Computed values

| Formula | Space group | Functional | Average volume per atom [A^3/atom] |
|---|---|---|---|
| SrRuAs | P4/nmm | optB88-vdW | 25.2 |